## oxygen vacancy (V_O) close to the interface between amorphous Al2O3 and amorphous SiO2, distance to interface 2 = 5.4 Å, in a-Al2O3, Al coordination number 2
DFT (r2SCAN) results
remark: one site in one model; the glass itself may hold the carrier; a nearby site is lower; a lower state of another sort isn't counted; includes a wider rearrangement of the stack; not converged with the cell's size; a lower structure may be missing; the same calculation in HSE06 missed its lab check
thermodynamic transition level ε(+2/0) relative to the valence band maximum of amorphous Al2O3: 3.42 eV